rhombohedral HMgPSr (R-3m, No. 166)
functional: r²SCAN
H NQCC (absolute value): 0.0012 MHz
maximum hydrogen nuclear quadrupole resonance (NQR) frequency: 0.0009 MHz

tetragonal GaHf2Pt2Sb (I-42d, No. 122)
functional: r²SCAN
Ga NQCC (absolute value): 3.26 MHz
maximum gallium nuclear quadrupole resonance (NQR) frequency: 1.63 MHz
main component V_zz of the EFG tensor at Sb: 1.63 ×10²¹ V/m²
η_Q(Sb): 0.00
Sb NQCC (absolute value): 21.4 MHz
maximum antimony nuclear quadrupole resonance (NQR) frequency: 6.42 MHz

orthorhombic InLiSr (Imma, No. 74)
functional: r²SCAN
Sr NQCC (absolute value): 13.3 MHz
maximum strontium nuclear quadrupole resonance (NQR) frequency: 2.17 MHz
main component V_zz of the EFG tensor at In: 10.4 ×10²¹ V/m²
η_Q(In): 0.13
In NQCC (absolute value): 194 MHz
maximum indium nuclear quadrupole resonance (NQR) frequency: 32.2 MHz

monoclinic CoF6Na2Ni (P21/c, No. 14)
functional: r2SCAN+U
Ni NQCC (absolute value): 0.614 MHz
maximum nickel nuclear quadrupole resonance (NQR) frequency: 0.326 MHz
main component V_zz of the EFG tensor at Co: 9.57 ×10²¹ V/m²
η_Q(Co): 0.29
Co NQCC (absolute value): 97.2 MHz
maximum cobalt nuclear quadrupole resonance (NQR) frequency: 20.6 MHz

Tl2SrInCl5 (Cmc21)
functional: r2SCAN+rVV10
In NQCC (absolute value): 91.7 MHz
maximum indium nuclear quadrupole resonance (NQR) frequency: 14.5 MHz

tetragonal CoFe2GaN (P4/mmm, No. 123)
functional: r²SCAN
N NQCC (absolute value): 0.479 MHz
maximum nitrogen nuclear quadrupole resonance (NQR) frequency: 0.359 MHz

monoclinic NiPt3V (C2/c, No. 15)
functional: r²SCAN
Ni NQCC (absolute value): 4.63 MHz
maximum nickel nuclear quadrupole resonance (NQR) frequency: 2.48 MHz

hexagonal AlBeLa3S7 (P63, No. 173)
functional: r²SCAN
Be NQCC (absolute value): 0.045 MHz
maximum beryllium nuclear quadrupole resonance (NQR) frequency: 0.023 MHz
main component V_zz of the EFG tensor at Al: -0.124 ×10²¹ V/m²
η_Q(Al): 0.00
Al NQCC (absolute value): 0.439 MHz
maximum aluminum nuclear quadrupole resonance (NQR) frequency: 0.132 MHz

monoclinic Br5CeCsLi (C2/c, No. 15)
functional: r2SCAN+U
Li NQCC (absolute value): 0.023 MHz
maximum lithium nuclear quadrupole resonance (NQR) frequency: 0.013 MHz

trigonal Ba6CaSr10 (P-31m, No. 162)
functional: r²SCAN
Ca NQCC (absolute value): 1.01 MHz
maximum calcium nuclear quadrupole resonance (NQR) frequency: 0.216 MHz

Sc2MnRu5B2 (P4/mbm)
functional: r²SCAN
Mn NQCC (absolute value): 18.6 MHz
maximum manganese nuclear quadrupole resonance (NQR) frequency: 5.57 MHz
main component V_zz of the EFG tensor at B: 0.14 ×10²¹ V/m²
η_Q(B): 0.62
B NQCC (absolute value): 0.138 MHz
maximum boron nuclear quadrupole resonance (NQR) frequency: 0.073 MHz

tetragonal Nb2O6Ta (P42/mnm, No. 136)
functional: r²SCAN
Nb NQCC (absolute value): 71.7 MHz
maximum niobium nuclear quadrupole resonance (NQR) frequency: 11.8 MHz

VMo4Cr (P4/mmm)
functional: r²SCAN
Cr NQCC (absolute value): 4.92 MHz
maximum chromium nuclear quadrupole resonance (NQR) frequency: 2.46 MHz

hexagonal Hf3ScZr2 (P-62m, No. 189)
functional: r²SCAN
Hf NQCC (absolute value): 1241 MHz
maximum hafnium nuclear quadrupole resonance (NQR) frequency: 266 MHz
main component V_zz of the EFG tensor at Zr: 2.82 ×10²¹ V/m²
η_Q(Zr): 0.00
Zr NQCC (absolute value): 12.0 MHz
maximum zirconium nuclear quadrupole resonance (NQR) frequency: 3.59 MHz

tetragonal BaIn4Sn3 (P4/mmm, No. 123)
functional: r²SCAN
In NQCC (absolute value): 162 MHz
maximum indium nuclear quadrupole resonance (NQR) frequency: 26.2 MHz

CuScSnTe3 (C2/m)
functional: r2SCAN+rVV10
Sc NQCC (absolute value): 4.84 MHz
maximum scandium nuclear quadrupole resonance (NQR) frequency: 1.04 MHz
main component V_zz of the EFG tensor at Sn: 7.30 ×10²¹ V/m²
η_Q(Sn): 0.51

tetragonal Ge3MoNb4 (I4/mcm, No. 140)
functional: r²SCAN
Mo NQCC (absolute value): 2.87 MHz
maximum molybdenum nuclear quadrupole resonance (NQR) frequency: 0.862 MHz

Mg3MnO2(BO3)2 (C2/m)
functional: r2SCAN+U
B NQCC (absolute value): 2.68 MHz
maximum boron nuclear quadrupole resonance (NQR) frequency: 1.42 MHz

monoclinic LaRuSi2 (P21/m, No. 11)
functional: r²SCAN
Ru NQCC (absolute value): 39.1 MHz
maximum ruthenium nuclear quadrupole resonance (NQR) frequency: 11.3 MHz

rhombohedral BCsS2 (R-3c, No. 167)
functional: r2SCAN+rVV10
B NQCC (absolute value): 2.30 MHz
maximum boron nuclear quadrupole resonance (NQR) frequency: 1.18 MHz

hexagonal Ag6Ca2Sr (P6/mmm, No. 191)
functional: r²SCAN
Ca NQCC (absolute value): 0.430 MHz
maximum calcium nuclear quadrupole resonance (NQR) frequency: 0.092 MHz
main component V_zz of the EFG tensor at Ag: 7.62 ×10²¹ V/m²
η_Q(Ag): 0.33

tetragonal Ag2AlMnTe4 (I-4, No. 82)
functional: r2SCAN+rVV10
Al NQCC (absolute value): 0.492 MHz
maximum aluminum nuclear quadrupole resonance (NQR) frequency: 0.147 MHz
main component V_zz of the EFG tensor at Te: 11.6 ×10²¹ V/m²
η_Q(Te): 0.16

Zr3InN (Pmmm)
functional: r²SCAN
N NQCC (absolute value): 1.26 MHz
maximum nitrogen nuclear quadrupole resonance (NQR) frequency: 1.04 MHz

tetragonal Co2NP2Sr (I4/mmm, No. 139)
functional: r²SCAN
Co NQCC (absolute value): 44.6 MHz
maximum cobalt nuclear quadrupole resonance (NQR) frequency: 9.56 MHz
main component V_zz of the EFG tensor at P: 7.50 ×10²¹ V/m²
η_Q(P): 0.00
main component V_zz of the EFG tensor at N: 5.25 ×10²¹ V/m²
η_Q(N): 0.00

hexagonal CGaNbV (P63mc, No. 186)
functional: r²SCAN
V NQCC (absolute value): 0.436 MHz
maximum vanadium nuclear quadrupole resonance (NQR) frequency: 0.093 MHz
main component V_zz of the EFG tensor at Ga: -13.2 ×10²¹ V/m²
η_Q(Ga): 0.00
Ga NQCC (absolute value): 54.7 MHz
maximum gallium nuclear quadrupole resonance (NQR) frequency: 27.3 MHz

orthorhombic B4Co2Sc (Immm, No. 71)
functional: r²SCAN
Co NQCC (absolute value): 48.5 MHz
maximum cobalt nuclear quadrupole resonance (NQR) frequency: 10.4 MHz

rhombohedral IrLi6O6Rb (R-3m, No. 166)
functional: r²SCAN
Li NQCC (absolute value): 0.189 MHz
maximum lithium nuclear quadrupole resonance (NQR) frequency: 0.096 MHz
main component V_zz of the EFG tensor at O: 9.53 ×10²¹ V/m²
η_Q(O): 0.41
O NQCC (absolute value): 5.90 MHz
maximum oxygen nuclear quadrupole resonance (NQR) frequency: 1.72 MHz

orthorhombic CaInMgPt (Cmc21, No. 36)
functional: r²SCAN
Mg NQCC (absolute value): 4.81 MHz
maximum magnesium nuclear quadrupole resonance (NQR) frequency: 1.35 MHz
main component V_zz of the EFG tensor at In: -5.47 ×10²¹ V/m²
η_Q(In): 0.38
In NQCC (absolute value): 102 MHz
maximum indium nuclear quadrupole resonance (NQR) frequency: 16.8 MHz

tetragonal La2Nb2O5Se2 (I4/mmm, No. 139)
functional: r²SCAN
Nb NQCC (absolute value): 28.3 MHz
maximum niobium nuclear quadrupole resonance (NQR) frequency: 4.72 MHz
main component V_zz of the EFG tensor at Se: 5.35 ×10²¹ V/m²
η_Q(Se): 0.00

RbNa2CuS2 (I4/mmm)
functional: r2SCAN+rVV10
Na NQCC (absolute value): 0.946 MHz
maximum sodium nuclear quadrupole resonance (NQR) frequency: 0.473 MHz
main component V_zz of the EFG tensor at Cu: -12.3 ×10²¹ V/m²
η_Q(Cu): 0.00
Cu NQCC (absolute value): 65.2 MHz
maximum copper nuclear quadrupole resonance (NQR) frequency: 32.6 MHz

tetragonal CuIrSi2Sr (I-4m2, No. 119)
functional: r²SCAN
Cu NQCC (absolute value): 13.4 MHz
maximum copper nuclear quadrupole resonance (NQR) frequency: 6.68 MHz
main component V_zz of the EFG tensor at Si: -2.75 ×10²¹ V/m²
η_Q(Si): 0.68

Ca2Au4ZnGa3 (P-4m2)
functional: r²SCAN
Zn NQCC (absolute value): 0.508 MHz
maximum zinc nuclear quadrupole resonance (NQR) frequency: 0.152 MHz